First-principles data

Calculations on a surface Hf atom (bonded to 5 O and 2 Cl; 2.3 Å below the surface's top heavy atom; one of 3 alike) of chlorinated monoclinic HfO2(-111), with 2.3 terminal Cl and 6.9 bridging Cl per nm² with HSE06 ΔSCF on r2SCAN+rVV10 geometries (remark: its lab check passed, but had no case like this; less sure for a transition metal in a compound) yield a Hf 4f7/2 BE shift from the substrate signal of -0.37 eV.